Relaxed structures from a DFT study of Zn on Al's site at the Al core of the 90° Shockley partial in AlAs (F-43m)

They can include metastable forms and reference structures, such as a clean host or a free molecule. Learned potentials proposed many of the starting structures, and made any amorphous part.

The defect in the dipole's cell (Al287As288Zn, charge -1), relaxed in r2SCAN:
576
Lattice="19.6482 -19.728 0.0167 22.0094 19.728 -0.0284 0 0 16.0645" pbc="T T T"
Al 22.731 -16.026 0.012
As 15.681 -13.555 0.011
Al 18.011 -12.732 0.011
Al 24.931 -12.709 0.008
As 10.991 -10.261 0.023
As 17.98 -10.269 0.008
Al 20.306 -9.451 0.007
As 20.342 -6.987 0.006
As 27.227 -7 0
Al 22.662 -6.162 0.003
Al 29.537 -6.222 0.023
Al 8.613 -6.118 0.018
As 29.604 -3.75 0.018
As 36.276 -3.799 -0.007
As 8.52 -3.667 0.018
As 22.795 -3.696 0
Al 3.816 -2.858 0.01
Al 18.212 -2.867 0
As 18.586 -0.425 -0.006
Al 1.103 0.419 0.013
Al 7.934 0.412 0.042
As 35.473 2.834 0.01
As 21.2 2.877 -0.004
Al 23.525 3.716 -0.006
Al 37.8 3.711 -0.014
Al 16.687 3.752 -0.004
As 30.653 6.121 0.039
As 16.753 6.196 0.009
As 23.637 6.175 0
Al 19.045 6.999 0.001
Al 25.965 6.992 0.006
Al 32.99 6.979 0.005
As 12.151 9.413 -0.008
As 19.067 9.453 0.007
As 26.001 9.455 0.001
Al 14.451 10.207 0.031
Al 21.365 10.283 -0.003
Al 28.327 10.285 0.012
As 21.323 12.743 -0.007
As 28.3 12.748 -0.005
Al 16.716 13.478 -0.001
Al 23.631 13.571 -0.011
As 23.512 16.029 -0.024
Al 18.882 16.829 -0.022
As 3.438 -0.414 0.073
Al 30.636 3.639 0.1
As 14.428 12.658 0.075
Al 31.919 -3.022 0.231
Al 13.977 0.606 0.239
As 32.475 -0.612 0.744
Al 11.649 0.632 1.337
As 34.777 -0.617 1.751
As 12.26 -3.572 1.86
As 28.852 -0.473 1.943
Al 24.374 0.43 1.935
As 10.958 2.913 1.931
As 16.975 -16.841 2.013
Al 19.293 -16.014 2.018
As 19.176 -13.557 2.016
As 26.073 -13.534 1.992
Al 14.481 -12.756 2.02
Al 21.493 -12.74 2.016
As 14.477 -10.275 2.014
As 21.454 -10.278 2.011
As 28.332 -10.276 1.992
Al 23.764 -9.454 2.013
Al 30.648 -9.534 2.014
Al 9.83 -9.392 2.035
Al 16.816 -9.445 2.017
As 30.642 -7.094 2.016
As 16.858 -6.976 2.021
As 23.79 -6.993 2.009
As 9.843 -6.902 2.024
Al 19.197 -6.159 2.015
Al 26.1 -6.188 2.007
Al 12.194 -6.051 1.953
As 5.031 -3.668 2.026
As 19.333 -3.695 2.019
As 26.197 -3.722 2.001
Al 35.149 -3.05 2.018
Al 21.672 -2.859 2.004
Al 28.503 -2.935 2.018
Al 14.701 -2.808 1.986
As 22.027 -0.409 1.987
Al 17.544 0.41 2.032
Al 39.322 0.434 1.969
As 4.221 2.872 1.992
As 17.77 2.87 2.008
As 24.698 2.88 1.992
Al 34.198 3.591 2.021
Al 6.501 3.737 1.991
Al 20.068 3.704 2.009
Al 27.062 3.685 2.003
Al 13.202 3.772 1.958
As 34.15 6.087 2.003
As 13.287 6.217 2.011
As 20.178 6.164 2.01
As 27.143 6.154 2.009
Al 8.729 7.003 1.983
Al 15.588 6.975 2.016
Al 22.484 7 2.009
As 15.61 9.424 2.033
As 22.521 9.463 2.008
As 29.517 9.453 2.022
Al 17.902 10.247 2.016
Al 24.838 10.293 2.008
As 17.866 12.704 2.017
As 24.81 12.756 2.001
Al 20.155 13.546 2.002
Al 27.132 13.599 2.005
As 20.037 16.007 1.987
Al 22.325 16.851 1.983
As 21.988 19.306 1.985
Al 32.931 -6.314 2.124
Al 7.359 -2.783 2.059
As 15.272 -0.418 2.063
Al 4.654 0.43 2.055
Al 29.487 6.968 2.051
As 7.029 -0.342 2.182
As 31.766 2.785 2.155
As 32.89 -3.874 2.266
Al 31.081 0.414 2.478
As 11.784 -0.377 3.661
Al 11.206 -2.742 3.929
As 38.114 -0.422 3.918
Al 27.704 0.418 3.899
Al 35.738 0.419 3.888
As 20.442 -16.85 4.024
Al 22.752 -16.029 4.027
As 15.679 -13.563 4.023
As 22.634 -13.57 4.022
Al 24.942 -12.754 4.016
Al 18.009 -12.739 4.022
As 10.993 -10.271 4.035
As 17.982 -10.276 4.02
As 24.888 -10.296 4.016
Al 20.307 -9.457 4.019
Al 27.193 -9.502 4.009
Al 13.319 -9.395 4.014
As 27.185 -7.057 4.015
As 20.346 -6.994 4.017
As 13.339 -6.907 3.994
Al 29.5 -6.345 4.024
Al 22.662 -6.164 4.015
Al 15.699 -6.118 4.026
Al 8.687 -5.997 4.035
As 29.492 -3.922 4.009
As 36.284 -3.772 4.049
As 15.803 -3.653 4.035
As 22.789 -3.703 4.01
As 8.716 -3.487 4.039
Al 3.795 -2.868 4.024
Al 25.106 -2.878 4.006
Al 18.185 -2.849 4.022
As 3.446 -0.418 4.016
As 25.405 -0.421 3.976
Al 1.129 0.425 3.998
Al 14.079 0.401 4.033
Al 20.92 0.422 4.027
As 28.215 2.842 4.033
As 14.316 2.868 3.961
As 21.213 2.876 4.012
As 35.451 2.861 4.009
As 7.571 3.011 4
Al 16.609 3.682 4.005
Al 23.538 3.713 4.004
Al 37.796 3.703 3.987
Zn 9.873 3.791 3.961
As 16.719 6.143 4.02
As 9.856 6.225 3.963
As 23.65 6.177 4.011
Al 12.125 7.007 4.008
Al 19.017 6.968 4.016
Al 25.978 7.005 4.014
Al 32.992 6.967 4.019
As 19.052 9.427 4.019
As 12.155 9.453 4.017
As 26.024 9.477 4.012
Al 14.462 10.204 4.048
Al 21.351 10.268 4.015
Al 28.355 10.327 4.021
As 21.314 12.729 4.01
As 28.362 12.811 4.008
Al 16.721 13.497 4.033
Al 23.62 13.561 4.006
As 23.497 16.018 3.993
Al 18.88 16.851 3.986
As 18.582 -0.408 4.079
As 30.649 6.114 4.082
As 14.449 12.644 4.091
Al 30.622 3.632 4.151
Al 31.702 -3.047 4.269
Al 8.041 0.637 4.281
As 31.19 -0.626 4.803
Al 10.371 0.634 5.379
As 28.878 -0.619 5.78
As 34.806 -0.481 5.928
Al 39.302 0.423 5.937
As 10.983 2.934 5.943
As 16.956 -16.851 6.025
Al 19.281 -16.025 6.03
As 19.167 -13.565 6.032
As 26.07 -13.532 6.038
Al 14.516 -12.718 6.031
Al 21.486 -12.748 6.03
As 21.446 -10.286 6.029
As 28.334 -10.275 6.024
As 14.493 -10.249 6.019
Al 23.756 -9.464 6.02
Al 30.645 -9.513 6.04
Al 9.831 -9.396 6.042
Al 16.83 -9.437 6.026
As 16.871 -6.976 6.02
As 23.775 -7.006 6.025
As 9.843 -6.906 6.038
Al 19.206 -6.159 6.024
Al 26.085 -6.217 6.025
Al 12.191 -6.052 6.022
As 26.158 -3.762 6.022
As 5.007 -3.701 6.023
As 19.342 -3.701 6.019
As 12.249 -3.568 6.024
Al 28.467 -3.041 6.006
Al 21.679 -2.865 6.02
Al 35.124 -2.947 6.038
Al 7.323 -2.804 6.031
As 22.043 -0.417 6.027
Al 24.357 0.442 6.004
As 4.21 2.876 6.033
As 17.745 2.867 6.018
As 24.683 2.89 6.019
Al 6.497 3.739 6.005
Al 13.244 3.707 5.986
Al 20.057 3.693 6.015
Al 27.033 3.708 6.019
As 13.285 6.169 5.996
As 20.172 6.156 6.022
As 27.134 6.171 6.029
As 34.197 6.165 6.026
Al 8.73 6.999 5.957
Al 15.579 6.961 6.029
Al 22.481 6.989 6.018
As 22.517 9.452 6.021
As 29.512 9.468 6.036
Al 17.903 10.233 6.028
Al 24.834 10.279 6.02
As 17.876 12.686 6.029
As 24.799 12.74 6.012
Al 20.157 13.552 6.016
Al 27.12 13.575 6.009
As 20.037 16.016 5.997
Al 22.327 16.859 5.999
As 22.004 19.317 5.973
As 30.64 -7.068 6.054
Al 32.94 -6.305 6.11
Al 14.662 -2.787 6.061
As 6.747 -0.416 6.109
Al 4.481 0.418 6.064
Al 17.373 0.42 6.07
Al 34.275 3.701 6.052
Al 29.476 6.99 6.066
As 15.608 9.414 6.052
As 32.908 -3.861 6.198
As 14.99 -0.343 6.18
As 31.944 2.836 6.174
Al 32.594 0.456 6.489
As 10.224 -0.411 7.679
Al 10.835 -2.778 7.941
Al 27.943 0.422 7.916
Al 35.961 0.399 7.888
Al 9.901 3.749 7.934
As 20.426 -16.853 8.044
Al 22.73 -16.025 8.046
As 15.681 -13.555 8.043
As 22.634 -13.562 8.04
Al 18.011 -12.733 8.042
Al 24.931 -12.708 8.024
As 17.98 -10.269 8.039
As 24.898 -10.254 8.033
Al 20.306 -9.451 8.037
Al 27.209 -9.458 8.026
Al 13.327 -9.422 8.032
As 13.369 -6.951 8.008
As 20.343 -6.987 8.037
As 27.227 -7 8.037
Al 22.663 -6.162 8.034
Al 8.611 -6.121 8.05
Al 15.72 -6.143 8.031
As 36.276 -3.799 8.025
As 15.853 -3.689 8.025
As 22.795 -3.696 8.031
Al 3.816 -2.859 8.041
Al 18.212 -2.867 8.031
Al 25.117 -2.864 8.024
As 18.585 -0.425 8.023
As 25.563 -0.416 7.953
As 38.263 -0.434 7.975
Al 1.1 0.419 8.047
Al 20.901 0.425 8.013
As 35.472 2.834 8.042
As 7.631 2.879 8.004
As 21.2 2.877 8.026
As 28.246 2.863 8.005
As 14.416 3.019 8.017
Al 23.525 3.716 8.025
Al 37.8 3.711 8.018
Al 16.693 3.756 8.035
As 9.849 6.202 7.977
As 16.755 6.199 8.038
As 23.636 6.174 8.031
Al 12.154 6.967 8.003
Al 19.047 7.001 8.033
Al 25.964 6.992 8.038
Al 32.99 6.979 8.037
As 12.152 9.414 8.02
As 19.067 9.454 8.039
As 26 9.455 8.033
Al 21.365 10.283 8.03
Al 28.327 10.284 8.045
As 21.323 12.744 8.025
As 28.299 12.747 8.027
Al 16.717 13.478 8.03
Al 23.63 13.57 8.021
As 23.512 16.029 8.009
Al 18.883 16.829 8.01
As 10.991 -10.261 8.055
Al 29.538 -6.222 8.055
As 29.604 -3.75 8.051
As 8.517 -3.67 8.051
As 3.434 -0.415 8.103
Al 7.935 0.408 8.067
Al 30.636 3.639 8.132
As 30.653 6.121 8.071
Al 14.451 10.208 8.059
As 14.428 12.659 8.107
Al 31.919 -3.022 8.263
Al 13.974 0.624 8.278
As 32.475 -0.612 8.776
Al 11.647 0.611 9.384
As 34.777 -0.617 9.784
As 12.263 -3.577 9.892
As 16.973 -16.842 10.047
As 19.174 -13.556 10.049
As 26.066 -13.528 10.022
Al 21.49 -12.738 10.046
As 14.477 -10.276 10.046
As 21.452 -10.277 10.044
As 28.335 -10.281 10.029
Al 23.762 -9.453 10.043
Al 30.651 -9.535 10.04
Al 16.816 -9.445 10.048
As 30.641 -7.095 10.048
As 23.79 -6.992 10.042
Al 19.197 -6.159 10.046
Al 26.098 -6.186 10.041
Al 12.196 -6.056 9.985
As 19.334 -3.696 10.049
As 26.197 -3.721 10.034
Al 21.673 -2.86 10.035
Al 14.705 -2.813 10.017
As 28.852 -0.473 9.976
As 22.028 -0.409 10.017
Al 24.375 0.431 9.966
Al 39.319 0.434 10.002
As 4.226 2.871 10.031
As 10.966 2.933 9.957
As 17.777 2.869 10.041
As 24.699 2.881 10.023
Al 6.497 3.749 9.987
Al 20.074 3.704 10.042
Al 27.062 3.685 10.035
Al 13.234 3.787 10
As 34.15 6.087 10.036
As 13.292 6.226 10.036
As 20.18 6.165 10.042
As 27.143 6.154 10.042
Al 8.719 7.001 9.982
Al 15.598 6.98 10.046
Al 22.486 7.001 10.041
As 22.522 9.463 10.04
Al 17.903 10.248 10.048
Al 24.838 10.293 10.04
As 17.866 12.704 10.049
As 24.81 12.757 10.033
Al 20.155 13.546 10.035
Al 27.133 13.599 10.037
As 20.036 16.006 10.02
Al 22.325 16.851 10.015
As 21.985 19.305 10.018
Al 19.29 -16.014 10.052
Al 14.481 -12.757 10.052
Al 9.831 -9.393 10.068
As 16.859 -6.977 10.051
As 9.844 -6.903 10.056
As 5.031 -3.667 10.058
Al 35.148 -3.051 10.051
Al 28.503 -2.935 10.05
Al 7.36 -2.785 10.09
As 15.273 -0.42 10.089
Al 4.646 0.425 10.085
Al 17.547 0.408 10.062
Al 34.197 3.591 10.053
Al 29.487 6.968 10.083
As 15.61 9.427 10.064
As 29.517 9.452 10.054
Al 32.931 -6.315 10.156
As 7.023 -0.34 10.209
As 31.765 2.785 10.187
As 32.89 -3.875 10.299
Al 31.081 0.413 10.51
As 11.799 -0.386 11.703
Al 27.704 0.418 11.931
Al 35.737 0.418 11.92
Al 24.935 -12.749 12.047
As 24.885 -10.294 12.049
Al 27.191 -9.503 12.042
Al 13.319 -9.397 12.047
As 27.184 -7.058 12.048
As 20.345 -6.994 12.049
As 13.34 -6.91 12.026
Al 22.661 -6.163 12.047
As 29.491 -3.923 12.041
As 22.788 -3.702 12.043
Al 25.104 -2.876 12.038
Al 11.209 -2.754 11.96
As 3.442 -0.419 12.049
As 25.404 -0.419 12.009
As 38.113 -0.424 11.951
Al 1.125 0.424 12.03
As 14.328 2.863 11.995
As 21.218 2.876 12.044
As 35.449 2.861 12.041
As 7.561 3.015 12.029
Al 16.623 3.683 12.038
Al 23.542 3.713 12.036
Al 37.793 3.703 12.019
Al 9.868 3.779 11.982
As 9.854 6.228 11.993
As 23.651 6.178 12.044
Al 12.153 7.004 12.041
Al 19.021 6.969 12.048
Al 25.979 7.006 12.047
As 26.025 9.478 12.045
Al 21.352 10.268 12.048
As 21.314 12.729 12.042
As 28.362 12.812 12.04
Al 23.62 13.56 12.038
As 23.497 16.018 12.025
Al 18.879 16.849 12.018
As 20.442 -16.85 12.056
Al 22.749 -16.025 12.06
As 15.678 -13.563 12.055
As 22.631 -13.568 12.054
Al 18.008 -12.738 12.055
As 10.993 -10.272 12.068
As 17.981 -10.276 12.052
Al 20.305 -9.455 12.051
Al 29.5 -6.346 12.056
Al 15.701 -6.12 12.058
Al 8.687 -5.999 12.067
As 36.282 -3.775 12.081
As 15.807 -3.656 12.065
As 8.717 -3.486 12.071
Al 3.795 -2.869 12.057
Al 18.189 -2.851 12.054
As 18.587 -0.41 12.108
Al 14.095 0.392 12.066
Al 20.924 0.422 12.058
As 28.215 2.843 12.065
As 16.721 6.144 12.053
As 30.649 6.114 12.115
Al 32.992 6.967 12.051
As 12.147 9.446 12.05
As 19.053 9.428 12.051
Al 14.46 10.199 12.08
Al 28.355 10.327 12.054
As 14.445 12.638 12.124
Al 16.718 13.493 12.065
Al 30.622 3.632 12.183
Al 31.702 -3.048 12.301
Al 8.047 0.617 12.301
As 31.19 -0.626 12.835
Al 10.37 0.605 13.409
As 28.878 -0.619 13.812
Al 28.466 -3.041 14.038
As 34.805 -0.482 13.96
Al 24.357 0.442 14.037
Al 39.301 0.422 13.969
As 10.977 2.936 13.963
As 17.752 2.865 14.05
Al 13.267 3.715 14.016
Al 20.063 3.693 14.047
As 13.287 6.172 14.037
Al 8.721 6.994 14.022
As 24.801 12.741 14.044
Al 20.156 13.551 14.048
Al 27.122 13.577 14.043
As 20.036 16.016 14.029
Al 22.327 16.858 14.031
As 22.002 19.317 14.006
As 16.954 -16.851 14.056
Al 19.278 -16.025 14.061
As 19.166 -13.564 14.065
As 26.063 -13.528 14.072
Al 14.515 -12.718 14.064
Al 21.484 -12.746 14.064
As 21.444 -10.285 14.061
As 28.336 -10.282 14.052
As 14.493 -10.249 14.052
Al 23.754 -9.463 14.055
Al 30.646 -9.514 14.079
Al 9.832 -9.396 14.075
Al 16.83 -9.437 14.06
As 30.639 -7.07 14.086
As 16.871 -6.976 14.054
As 23.774 -7.006 14.057
As 9.844 -6.906 14.071
Al 32.94 -6.307 14.144
Al 19.206 -6.159 14.057
Al 26.084 -6.216 14.056
Al 12.193 -6.055 14.054
As 26.157 -3.761 14.054
As 5.01 -3.697 14.056
As 19.343 -3.701 14.052
As 12.254 -3.571 14.055
Al 21.679 -2.865 14.053
Al 35.124 -2.948 14.07
Al 7.326 -2.8 14.063
Al 14.669 -2.792 14.092
As 6.752 -0.405 14.136
As 22.043 -0.417 14.059
Al 4.479 0.415 14.096
Al 17.383 0.418 14.101
As 4.217 2.876 14.058
As 24.684 2.891 14.053
Al 6.497 3.749 14.071
Al 27.034 3.709 14.052
Al 34.274 3.701 14.084
As 20.173 6.157 14.055
As 27.134 6.172 14.061
As 34.197 6.165 14.059
Al 15.587 6.962 14.064
Al 22.483 6.99 14.051
Al 29.476 6.991 14.098
As 15.606 9.413 14.086
As 22.518 9.453 14.053
As 29.512 9.468 14.068
Al 17.903 10.232 14.061
Al 24.835 10.28 14.052
As 17.875 12.685 14.061
As 32.907 -3.863 14.23
As 15.004 -0.35 14.209
As 31.943 2.836 14.206
Al 32.593 0.456 14.521
As 10.221 -0.408 15.702
Al 27.943 0.422 15.948
Al 35.961 0.399 15.92
As 13.369 -6.951 16.042
Al 10.84 -2.777 15.967
As 25.563 -0.416 15.986
As 38.263 -0.434 16.008
Al 20.901 0.424 16.046
As 7.633 2.882 16.05
As 28.246 2.863 16.038
As 14.412 3.007 16.046
Al 9.907 3.745 16.004
As 9.85 6.199 16.024
As 20.427 -16.854 16.071
As 22.634 -13.562 16.071
As 24.898 -10.255 16.064
Al 27.209 -9.458 16.058
Al 13.327 -9.422 16.065
Al 15.72 -6.143 16.064
As 15.854 -3.689 16.061
Al 25.116 -2.864 16.057
Al 12.153 6.967 16.052
